Calculated properties

Task: estimate the GGA-PBEsol result for ordered Mg0.25Hg0.75S (P-43m, #215) (remark: without LO-TO splitting).
Answer: highest-frequency Γ mode without LO–TO splitting 327 1/cm

Q: What does r2SCAN meta-GGA give for Al5Rh3 (Cmm2, #35)?
A: The atomic volume is 14.1 A^3/atom.